Computed values

an O vacancy near the interface of nitrided SiO2 on the polar faces of 4H-SiC, 5.5 Å into the amorphous SiO2 from interface 1, the Si face, (0001), of 4H-SiC against nitrided SiO2, at a site bonded to 2 Si
functional: DFT (r2SCAN)
remark: one site in one model; a metastable level in HSE06; not converged with the cell's size; the same calculation in HSE06 missed its lab check
E_t − E_v (+2/+1), 4H-SiC: 0.53 eV